At the DFT-HSE06 level, copper incorporated on the platinum sublattice in Ca$_3$PtZn$_3$ (No. 2) (on 1 of 4 sublattice sites) shows an average DOS within approximately ±0.4 eV of the Fermi level of 0.503 states/eV per atom.